DFT results

PBEsol predicts that the (11-20) facet of ordered In$_{0.75}$Al$_{0.25}$N (P3m1, #156) (8.6-Å-thick slab) has a mean distance to the nearest neighbour of 2.015 Å, a distance between the film's outermost nuclei of 7.236 Å and a shortest distance between two atoms of 1.800 Å.

PBE gives the (101) facet of bismuth oxytelluride (I4/mmm, #139) (7.7-Å-thick slab) a mean distance to the nearest neighbour of 2.377 Å, a distance between the film's outermost nuclei of 5.934 Å and a shortest distance between two atoms of 2.190 Å.

PBEsol predicts that the (11-20) surface of VNbN2 (P-6m2) (8.5 Å film) has a mean distance to the nearest neighbour of 2.028 Å, a distance between the film's outermost nuclei of 7.100 Å and a shortest distance between two atoms of 1.897 Å.

PBEsol predicts that the (001) facet of Ta$_{2}$NbC$_{3}$ (I4/mmm, #139) (13.3-Å-thick slab) has a mean distance to the nearest neighbour of 2.169 Å, a distance between the film's outermost nuclei of 11.25 Å and a shortest distance between two atoms of 2.065 Å.

PBE+D3(BJ) predicts that a 2D sheet of niobium diselenide (P6$_{3}$/mmc, #194) (thickness of 4 layers) has a mean distance to the nearest neighbour of 2.591 Å, a height between the outermost atoms of 21.73 Å and a mean spacing of the layers of 6.115 Å.

PBE predicts that the (0001) facet of TiW$_{4}$ (R-3m, #166) (4.6-Å-thick slab) has a mean distance to the nearest neighbour of 2.495 Å, a distance between the film's outermost nuclei of 3.183 Å and a shortest distance between two atoms of 2.438 Å.

PBEsol gives the (010) surface of ZrTiSi4 (Amm2) (5.4 Å film) a mean distance to the nearest neighbour of 2.507 Å, a distance between the film's outermost nuclei of 3.878 Å and a shortest distance between two atoms of 2.383 Å.

PBE predicts that the (010) surface of LiCa4GaAs4 (Cm) (4.2 Å film) has a mean distance to the nearest neighbour of 2.631 Å, a distance between the film's outermost nuclei of 5.185 Å and a shortest distance between two atoms of 2.356 Å.

PBEsol predicts that the (11-20) facet of HfTa (R-3m, #166) (9.1-Å-thick slab) has a mean distance to the nearest neighbour of 2.840 Å, a distance between the film's outermost nuclei of 7.701 Å and a shortest distance between two atoms of 2.747 Å.

PBEsol gives the (110) surface of L10 NiCu (P4/mmm) (7.0 Å film) a mean distance to the nearest neighbour of 2.429 Å, a distance between the film's outermost nuclei of 5.262 Å and a shortest distance between two atoms of 2.402 Å.

PBEsol predicts that the (11-20) facet of ScInGaN$_{3}$ (P3m1, #156) (7.9-Å-thick slab) has a mean distance to the nearest neighbour of 2.107 Å, a distance between the film's outermost nuclei of 6.547 Å and a shortest distance between two atoms of 2.002 Å.

PBEsol gives the (001) facet of BaLa$_{2}$HfO$_{6}$ (P2$_{1}$/c, #14) (13.1-Å-thick slab) a mean distance to the nearest neighbour of 2.179 Å, a distance between the film's outermost nuclei of 12.50 Å and a shortest distance between two atoms of 2.015 Å.

PBEsol gives the (11-20) surface of KScO2 (R-3m) (4.8 Å film) a mean distance to the nearest neighbour of 2.207 Å, a distance between the film's outermost nuclei of 3.871 Å and a shortest distance between two atoms of 1.981 Å.

PBEsol predicts that the (100) facet of CoCuSi$_{2}$ (Pmn2$_{1}$, #31) (5.1-Å-thick slab) has a mean distance to the nearest neighbour of 2.237 Å, a distance between the film's outermost nuclei of 3.451 Å and a shortest distance between two atoms of 2.187 Å.

r2SCAN gives the (110) facet of HfSnS$_{4}$ (Imma, #74) (5.1-Å-thick slab) a mean distance to the nearest neighbour of 2.390 Å, a distance between the film's outermost nuclei of 3.544 Å and a shortest distance between two atoms of 2.359 Å.

PBEsol gives the (110) facet of magnesia (11.9-Å-thick slab) a mean distance to the nearest neighbour of 2.052 Å, a distance between the film's outermost nuclei of 10.34 Å and a shortest distance between two atoms of 2.006 Å.

PBEsol gives the (110) surface of ZrPdSn (F-43m) (4.5 Å film) a mean distance to the nearest neighbour of 2.616 Å, a distance between the film's outermost nuclei of 2.494 Å and a shortest distance between two atoms of 2.528 Å.

r2SCAN predicts that the (100) surface of PtNiAl2 (I4/mmm) (8.3 Å film) has a mean distance to the nearest neighbour of 2.486 Å, a distance between the film's outermost nuclei of 6.362 Å and a shortest distance between two atoms of 2.398 Å.

PBE+D3(BJ) gives a 2D sheet of PdTa$_{2}$S$_{3}$Se$_{3}$ (Cm, #8) (layer number N = 1) a mean distance to the nearest neighbour of 2.449 Å, a height between the outermost atoms of 3.799 Å, a lattice constant a of 3.298 Å and a lattice constant b of 18.46 Å.

LDA gives the (11-20) facet of TaPbS$_{2}$ (P6$_{3}$/mmc, #194) (4.9-Å-thick slab) a mean distance to the nearest neighbour of 2.491 Å, a distance between the film's outermost nuclei of 3.511 Å and a shortest distance between two atoms of 2.340 Å.

PBE predicts that the (100) facet of rutile vanadium dioxide (6.9-Å-thick slab) has a mean distance to the nearest neighbour of 1.840 Å, a distance between the film's outermost nuclei of 6.531 Å and a shortest distance between two atoms of 1.785 Å.

PBEsol predicts that the (100) facet of WTa (Cmmm, #65) (12.8-Å-thick slab) has a mean distance to the nearest neighbour of 2.704 Å, a distance between the film's outermost nuclei of 11.10 Å and a shortest distance between two atoms of 2.624 Å.

PBEsol gives the (010) facet of ordered NbAs$_{0.5}$P$_{0.5}$ (Imm2, #44) (5.1-Å-thick slab) a mean distance to the nearest neighbour of 2.498 Å, a distance between the film's outermost nuclei of 3.408 Å and a shortest distance between two atoms of 2.443 Å.

rev-vdW-DF2 predicts that a 2D sheet of orthorhombic germanium monosulfide (thickness of 2 layers) has a mean distance to the nearest neighbour of 2.433 Å, a height between the outermost atoms of 7.860 Å and a mean spacing of the layers of 5.238 Å.

rev-vdW-DF2 predicts that a sheet of InGaSeTe (Cm) (3 layers) has a mean distance to the nearest neighbour of 2.618 Å, a height between the outermost atoms of 13.33 Å and a mean spacing of the layers of 4.985 Å.

PBEsol gives the (001) surface of θ-Al2O3 (C2/m) (21.9 Å film) a mean distance to the nearest neighbour of 1.780 Å, a distance between the film's outermost nuclei of 20.84 Å and a shortest distance between two atoms of 1.709 Å.

r2SCAN gives the (100) surface of HfGeO4 (Cmmm) (12.9 Å film) a mean distance to the nearest neighbour of 1.901 Å, a distance between the film's outermost nuclei of 12.58 Å and a shortest distance between two atoms of 1.782 Å.

PBE predicts that a (100) film of Hf4PtCd (about 12 Å thick ({001} on the underlying tetragonal axes), with Ta for the outermost Hf) has a mean distance to the nearest neighbour of 2.786 Å, a height between the outermost atoms of 9.577 Å and a distance from a replaced site to the nearest atom of the rest of the film of 2.657 Å.

PBEsol gives the (100) surface of MnRuP2 (Pmn21) (8.9 Å film) (remark: doubtful) a mean distance to the nearest neighbour of 2.238 Å, a distance between the film's outermost nuclei of 7.524 Å and a shortest distance between two atoms of 2.133 Å.

PBE predicts that the (10-10) facet of RuCo (P-3m1, #164) (9.2-Å-thick slab) has a mean distance to the nearest neighbour of 2.481 Å, a distance between the film's outermost nuclei of 7.626 Å and a shortest distance between two atoms of 2.400 Å.

r2SCAN+D3(BJ) gives a sheet of WSeTe (Pm) (1 layer) a mean distance to the nearest neighbour of 2.594 Å, a height between the outermost atoms of 3.645 Å, a lattice constant a of 3.422 Å and a lattice constant b of 5.914 Å.

PBE gives the (010) surface of TiMo (Cmmm) (14.0 Å film) a mean distance to the nearest neighbour of 2.677 Å, a distance between the film's outermost nuclei of 11.66 Å and a shortest distance between two atoms of 2.674 Å.